DFT results

Si was studied in DFT (PBEsol), where its a-axis lattice constant equals 5.436 Å. In experiments on it, a = 5.431 Å (crystalline).

Within ωB97M-V//ωB97X-D3(BJ), gaseous OsOF2 (name: difluorooxoosmium) is found to have an energy of the optimised cation relative to the vertically ionised molecule of -0.26 eV and an energy change of the anion on relaxation from the neutral geometry of -0.61 eV.

Within r2SCAN-D4//ωB97X-D3(BJ), the gas-phase dissociative ionization e⁻ + SiH2(py) → SiH(py)⁺ + H + 2 e⁻ (py: pyridine) (remark: not checked against measurements) is found to have a thermodynamic threshold (T = 0 K) of 9.17 eV.

Within ωB97M-V//ωB97X-D3(BJ), the gas-phase dissociative ionization e⁻ + CH2tBu → tBu⁺ + CH2 + 2 e⁻ (parent molecule: neopentyl radical) (remark: not checked against measurements) is found to have a thermodynamic threshold (T = 0 K) of 10.64 eV.

Within HSE06 (relaxed in HSE06), an interstitial H2 molecule in amorphous In-Ga oxide (In:Ga = 1:1) (Fermi level at the conduction band minimum, against H2 gas) (remark: a learned potential made the glass; not checked against measurements) is found to have a standard deviation σ of the defect formation energy over sites neighbouring voids for intact H2 in the 0 charge state of 0.18 eV.

An O atom (bonded to 1 Ga and 2 Zn; to 1 Ga and 3 Zn without the defect; 3.82 Å from the defect) at interstitial H (charge +1; as a hydroxyl; nearest metals Zn at 2.4 Å, Ga at 2.5 Å, In at 2.6 Å, In at 2.7 Å and In at 2.7 Å) in amorphous In-Ga-Zn oxide (In:Ga:Zn = 2:1:1) was studied in HSE06 on r2SCAN geometries (remark: such values missed their lab check; a learned potential made the glass), where its oxygen-17 quadrupolar coupling C_Q equals 3.90 MHz.

Within ωB97X-D3(BJ), the TS for the gas-phase reaction of MoO2Br2 with SiH(OSiH3)3 to give MoH(O)2Br and SiBr(OSiH3)3 (singlet path; second reactant: a molecular model of a hydride; surface modeled: silica) is found to have a Mo-Br distance (breaking bond) of 2.58 Å, a Mayer bond order of the breaking Mo–Br bond of 0.70, a Si-H distance (breaking bond) of 1.68 Å, a Mayer bond order of the breaking Si–H bond of 0.36, a length of the developing molybdenum–hydrogen bond of 1.78 Å and a Mayer bond order of the incipient Mo···H bond of 0.48.

an isolated system of one neutral scandium atom and one neutral tungsten atom (lowest electronic state found, relative to the separated-atom limit) was studied in scalar-relativistic r2SCAN (remark: not checked against measurements; lacks spin-orbit coupling, which matters here), where its interaction energy at a separation of 1 Å equals 132.7 eV, its interaction energy at a separation of 1.1 Å equals 81.74 eV, its interaction energy at a separation of 1.2 Å equals 50.19 eV, its interaction energy at a separation of 1.3 Å equals 29.94 eV, its interaction energy at a separation of 1.4 Å equals 17.14 eV and its interaction energy at a separation of 1.5 Å equals 9.237 eV.